First-principles data

Formula & System & Theory & Remark & Initial-state ΔBE(Zn 1s) vs. the Zn mean in the defect-free film [eV] & ΔE$_B$(Zn 1s, initial state) with respect to the same site in the defect-free cell [eV] \\
\hline
amorphous In-Ga-Zn oxide (In:Ga:Zn = 10:1:1) & Zn atom (bonded to 4 O; 3.19 Å from the defect) at interstitial H (charge -1; as H on metal; nearest metals Zn at 1.8 Å, In at 2.0 Å, In at 2.1 Å, Zn at 3.2 Å and In at 3.3 Å) & r²SCAN & not checked against measurements; a learned potential made the glass; usually not the lowest form at this charge; without the cell's charged background, about 0.2 eV higher per unit of positive charge; with the core hole its sign may differ & -0.07 & -0.10 \\
amorphous Ga-Zn-O with Ga:Zn = 1:2 & Zn atom (bonded to 5 O; 2.59 Å from the defect) at an O vacancy (charge +2; the missing O was bonded to 4 Zn; nearest metals Zn at 2.2 Å, Zn at 2.6 Å, Zn at 3.0 Å, Ga at 3.1 Å and Zn at 3.2 Å) & r²SCAN & not checked against measurements; a learned potential made the glass; without the cell's charged background, about 0.2 eV higher per unit of positive charge; with the core hole its sign may differ & 0.51 & 0.19 \\
amorphous InGaZnO$_4$ quenched at 270 K/ps & Zn atom (bonded to 5 O; 3.60 Å from the defect) at interstitial H (charge +1; as a hydroxyl; nearest metals Ga at 2.4 Å, In at 2.6 Å, In at 2.8 Å, Zn at 2.9 Å and Ga at 3.1 Å) & r²SCAN & not checked against measurements; a learned potential made the glass; without the cell's charged background, about 0.2 eV higher per unit of positive charge; with the core hole its sign may differ & 0.18 & 0.06 \\
amorphous multicomponent oxide with In, Ga and Zn cations in a mole ratio of 1:1:4 & Zn atom (bonded to 4 O; 2.50 Å from the defect) at an O vacancy holding two H (charge +2; as one H on metal and a hydroxyl; the missing O was bonded to 1 In and 3 Zn; nearest metals Zn at 1.9 Å, Zn at 2.0 Å, Zn at 2.4 Å, In at 2.6 Å and Ga at 3.1 Å) & r²SCAN & not checked against measurements; a learned potential made the glass; without the cell's charged background, about 0.2 eV higher per unit of positive charge; with the core hole its sign may differ & -0.21 & 0.14 \\
amorphous multicomponent oxide with In, Ga and Zn cations in a mole ratio of 4:2:3 & Zn atom (bonded to 4 O; 3.05 Å from the defect) at interstitial H (charge -1; as a hydroxyl; nearest metals In at 2.6 Å, In at 2.7 Å, In at 3.0 Å, Zn at 3.0 Å and In at 3.2 Å) & r²SCAN & not checked against measurements; a learned potential made the glass; metals trap two of the electrons, and in HSE06 such forms are almost never as stable as charge +1; without the cell's charged background, about 0.2 eV higher per unit of positive charge; with the core hole its sign may differ & 0.08 & -0.16 \\
amorphous Ga-Zn-O with Ga:Zn = 1:5 & Zn atom (with a share of the trapped electrons; neighbours O at 1.89, 2.00 and 2.20 Å; nearest metal Ga at 2.35 Å; 4.73 Å from the defect) at interstitial H (charge -1; as a hydroxyl; nearest metals Zn at 2.4 Å, Zn at 2.4 Å, Zn at 2.4 Å, Ga at 2.9 Å and Zn at 2.9 Å) & r²SCAN & not checked against measurements; a learned potential made the glass; metals trap two of the electrons, and in HSE06 such forms are almost never as stable as charge +1; without the cell's charged background, about 0.2 eV higher per unit of positive charge; with the core hole its sign may differ & 0.09 & -0.12 \\
amorphous multicomponent oxide with In, Ga and Zn cations in a mole ratio of 1:3:6 & Zn atom (bonded to 4 O; 3.03 Å from the defect) at interstitial H (charge -1; as H on metal; nearest metals Zn at 1.6 Å, Ga at 2.4 Å, Zn at 2.8 Å, Zn at 2.9 Å and Zn at 3.0 Å) & r²SCAN & not checked against measurements; a learned potential made the glass; usually not the lowest form at this charge; without the cell's charged background, about 0.2 eV higher per unit of positive charge; with the core hole its sign may differ & 0.30 & -0.06 \\
amorphous multicomponent oxide with In, Ga and Zn cations in a mole ratio of 2:1:3 & Zn atom (bonded to 5 O; to 4 O without the defect; 2.40 Å from the defect) at interstitial H (charge -1; as a hydroxyl; nearest metals Zn at 2.3 Å, Zn at 2.4 Å, Zn at 2.5 Å, In at 2.5 Å and Zn at 2.7 Å) & r²SCAN & not checked against measurements; a learned potential made the glass; it may ionize in a larger cell; metals trap two of the electrons, and in HSE06 such forms are almost never as stable as charge +1; includes a lasting rearrangement of the glass; without the cell's charged background, about 0.2 eV higher per unit of positive charge; with the core hole its sign may differ & -0.59 & -0.51 \\
amorphous multicomponent oxide with In, Ga and Zn cations in a mole ratio of 2:1:2 & Zn atom (bonded to 4 O; 3.83 Å from the defect) at an O vacancy (charge +2; the missing O was bonded to 3 In; nearest metals In at 2.5 Å, In at 2.5 Å, In at 2.5 Å, In at 3.3 Å and Zn at 3.4 Å) & r²SCAN & not checked against measurements; a learned potential made the glass; includes a lasting rearrangement of the glass; without the cell's charged background, about 0.2 eV higher per unit of positive charge; with the core hole its sign may differ & -0.20 & -0.06 \\
amorphous multicomponent oxide with In, Ga and Zn cations in a mole ratio of 5:1:6 & Zn atom (bonded to 4 O; 3.16 Å from the defect) at interstitial H (charge -1; as H on metal; nearest metals Zn at 1.7 Å, Zn at 1.8 Å, Zn at 2.7 Å, Zn at 3.1 Å and Zn at 3.2 Å) & r²SCAN & not checked against measurements; a learned potential made the glass; usually not the lowest form at this charge; without the cell's charged background, about 0.2 eV higher per unit of positive charge; with the core hole its sign may differ & 0.00 & 0.03 \\
amorphous multicomponent oxide with In, Ga and Zn cations in a mole ratio of 1:2:1 & Zn atom (bonded to 5 O; to 4 O without the defect; 3.73 Å from the defect) at interstitial H (charge -1; as H on metal; nearest metals Ga at 1.7 Å, Zn at 1.7 Å, Ga at 2.5 Å, Zn at 2.7 Å and Ga at 3.0 Å) & r²SCAN & not checked against measurements; a learned potential made the glass; usually not the lowest form at this charge; includes a lasting rearrangement of the glass; without the cell's charged background, about 0.2 eV higher per unit of positive charge; with the core hole its sign may differ & 0.12 & 0.20 \\
amorphous multicomponent oxide with In, Ga and Zn cations in a mole ratio of 1:4:1 & Zn atom (bonded to 4 O; 3.03 Å from the defect) at an O vacancy holding two H (charge +2; as one H on metal and a hydroxyl; the missing O was bonded to 1 In and 2 Ga; nearest metals Ga at 1.6 Å, Ga at 2.0 Å, In at 2.6 Å, Ga at 3.2 Å and Ga at 3.3 Å) & r²SCAN & not checked against measurements; a learned potential made the glass; without the cell's charged background, about 0.2 eV higher per unit of positive charge; with the core hole its sign may differ & 0.37 & -0.01 \\
amorphous In-Ga-Zn oxide (In:Ga:Zn = 1:3:2) & Zn atom (bonded to 5 O; 3.99 Å from the defect) at an O vacancy holding two H (charge +2; as one H on metal and a hydroxyl; the missing O was bonded to 2 In, 1 Ga and 1 Zn; nearest metals Ga at 1.7 Å, In at 2.2 Å, Zn at 2.6 Å, In at 2.7 Å and Ga at 3.7 Å) & r²SCAN & not checked against measurements; a learned potential made the glass; without the cell's charged background, about 0.2 eV higher per unit of positive charge; with the core hole its sign may differ & -0.37 & 0.03 \\
amorphous In-Zn-O with In:Zn = 1:1 & Zn atom (bonded to 4 O; 3.53 Å from the defect) at an O vacancy holding two H (charge +2; as one H on metal and a hydroxyl; the missing O was bonded to 2 In and 1 Zn; nearest metals Zn at 1.9 Å, In at 2.0 Å, In at 2.3 Å, In at 3.2 Å and In at 3.4 Å) & r²SCAN & not checked against measurements; a learned potential made the glass; without the cell's charged background, about 0.2 eV higher per unit of positive charge; with the core hole its sign may differ & 0.10 & -0.07 \\
amorphous multicomponent oxide with In, Ga and Zn cations in a mole ratio of 3:1:2 & Zn atom (bonded to 4 O; 2.73 Å from the defect) at interstitial H (charge +1; as a hydroxyl; nearest metals Ga at 2.4 Å, In at 2.6 Å, In at 2.6 Å, Zn at 2.7 Å and In at 2.8 Å) & r²SCAN & not checked against measurements; a learned potential made the glass; without the cell's charged background, about 0.2 eV higher per unit of positive charge; with the core hole its sign may differ & 0.03 & 0.22 \\
amorphous multicomponent oxide with In, Ga and Zn cations in a mole ratio of 1:1:2 & Zn atom (bonded to 5 O; to 4 O without the defect; 2.44 Å from the defect) at interstitial H (charge -1; as a hydroxyl; nearest metals Zn at 2.4 Å, Zn at 2.5 Å, Zn at 2.6 Å, In at 2.8 Å and Zn at 3.1 Å) & r²SCAN & not checked against measurements; a learned potential made the glass; it may ionize in a larger cell; metals trap two of the electrons, and in HSE06 such forms are almost never as stable as charge +1; without the cell's charged background, about 0.2 eV higher per unit of positive charge; with the core hole its sign may differ & -0.16 & -0.06 \\